First-principles data

Formula; Symmetry; Theory; Remark; Energy of mixing from Pb3CdSn2Te6 and Pb3CdSn2Se6 in the Cmmm structure [meV/atom]
orthorhombic Pb3CdSn2Te3Se3; Amm2; PBEsol; doubtful: the cell and its end members may not have kept one structure; 23.00